First-principles data

Sr3MgCoO6 (space group C2/c) by r2SCAN+U → bulk modulus B0 124 GPa
RaOs2F12 (space group P-1) by r2SCAN+rVV10 → average partial charge on radium by Bader partitioning 1.82 e, average partial charge on osmium by Bader partitioning 2.75 e, average partial charge on fluorine by Bader partitioning -0.61 e
YNi3Be2 (space group P6/mmm) by r2SCAN → interband part of Im ε(ω) at a photon energy of 0.5 eV 96, interband part of Im ε(ω) at a photon energy of 0.75 eV 52, interband part of Im ε(ω) at a photon energy of 1 eV 36, interband part of Im ε(ω) at a photon energy of 1.25 eV 34, interband part of Im ε(ω) at a photon energy of 1.5 eV 28, interband part of Im ε(ω) at a photon energy of 2 eV 12
Y3MgIr2PdZn2 (space group Amm2, No. 38) by r2SCAN → bulk resistivity times mean free path along the axis where the product is largest 20.7 ×10⁻¹⁶ Ω m²
Pb2SiO4 (space group C2/c, No. 15) by r2SCAN → minimum silicon–oxygen bond distance d_min 1.62 angstrom, minimum lead–oxygen bond distance d_min 2.20 angstrom
Er4OsBr4 (space group C2/c, No. 15) by r2SCAN+rVV10 shifted to the HSE06 gap → n∞ 2.85, ε_inf 8.11, 589 nm refractive index 3.35, optical anisotropy Δn in the long-wavelength limit 0.075, Δn at 589 nm 0.429, E_onset (direct absorption, α = 1/μm) 1.54 eV
Ag2Au3Sn2 (space group C2/m) by r2SCAN → spectral width of the indefinite-permittivity range 0.00 eV, average interband ε₂ between 800 and 2500 nm 50
Mg8In2Ga (space group C2/m, No. 12) by r2SCAN → modulus of rigidity (G) 20.4 GPa, E-modulus 53.1 GPa, Poisson ratio 0.30, volumetric mass density 3.43 g/cm^3, bulk modulus 44.7 GPa, elastic anisotropy (universal index) 0.12
HfTa8Nb2 (space group C2/m, No. 12) by r2SCAN → bulk resistivity times mean free path along the axis where the product is largest 8.58 ×10⁻¹⁶ Ω m²
Pd2Ag3 (space group P2_1/m, No. 11) by r2SCAN → volume-normalized absorption cross section of a small nanosphere in water (400–700 nm) 22 μm²/μm³, volume-normalized absorption cross section of a small nanosphere in water (700–1350 nm) 5.4 μm²/μm³
Nb3NiAl3Si2 (space group P-62m) by r2SCAN → electronic density of states at the Fermi level N(EF) 0.19 per eV per atom
RbSr4(BO3)3 (space group Ama2, No. 40) by r2SCAN → mean Bader basin volume V_Bader of Rb 22.6 Å3, mean Bader basin volume V_Bader of Sr 15.9 Å3, mean Bader basin volume V_Bader of B 1.6 Å3, mean Bader basin volume V_Bader of O 15.5 Å3
Nd2NF3 (space group C2/m, No. 12) by r2SCAN → b-axis hole mass mh,b 0.77 m_0, hole eff. mass (c direction) 12 m_0
Ba2Ca(BO3)2 (space group C2/m, No. 12) by r2SCAN → modulus of rigidity (G) 37.9 GPa, E-modulus 99.2 GPa, Poisson ratio 0.31, volumetric mass density 4.72 g/cm^3, bulk modulus 79.2 GPa, elastic anisotropy (universal index) 1.9
CrAsS3 (space group Pnma, No. 62) by r2SCAN+rVV10 → formation energy from the elements -0.61 eV atom⁻¹
K2AgFeCl6 (space group P2_1/c, No. 14) by HSE06 → theoretical min. direct gap 2.23 eV
Rb3U2PuO9 (space group P-3m1, No. 164) by r2SCAN → density of states at the Fermi energy including spin-orbit interaction 0.74 per eV per atom
Y4CuGa3 (space group P4/mmm, No. 123) by r2SCAN → plasma frequency ωp 3.26 eV, rms Fermi velocity ⟨v_F²⟩^(1/2) 3.84 ×10⁵ m/s, product of electrical resistivity ρ and carrier mean free path λ 19.9 ×10⁻¹⁶ Ω m², lowest free-carrier plasma energy 3.16 eV, Drude plasma energy (maximum over directions) 3.46 eV, ρ × λ (best axis) 19.3 ×10⁻¹⁶ Ω m²
Zr5Ru6Sb (space group Immm) by r2SCAN → interband part of Im ε(ω) at a photon energy of 3 eV 22, interband part of Im ε(ω) at a photon energy of 5 eV 16
Ce7Rh3 (space group P6_3mc, No. 186) by r2SCAN → main component Vzz of the EFG tensor at Rh -12.4 ×10²¹ V/m², Rh-site field-gradient asymmetry parameter 0.87
C15H13BrN2 (space group P-1, No. 2) by r2SCAN+rVV10 → elastic tensor component C44 2.8 GPa, elastic tensor component C55 8.7 GPa, elastic tensor component C66 3.2 GPa, elastic tensor component C14 0.7 GPa, elastic tensor component C15 2.2 GPa, elastic tensor component C16 0.3 GPa
Pd7SnAs2 (space group I4/mmm, No. 139) by r2SCAN → mean Bader basin volume V_Bader of Pd 17.0 Å3, mean Bader basin volume V_Bader of Sn 16.1 Å3, mean Bader basin volume V_Bader of As 14.8 Å3
Tl3InBr4 (space group I4/mmm) by r2SCAN+rVV10 → main component Vzz of the EFG tensor at In 0.052 ×10²¹ V/m², In-site field-gradient asymmetry parameter 0.00, unsigned quadrupole coupling constant (QCC) of In 0.974 MHz, highest-frequency In NQR line 0.162 MHz
CrPt4CuGa2 (space group P4/mmm, No. 123) by r2SCAN → electronic density of states at the Fermi level N(EF) 0.43 per eV per atom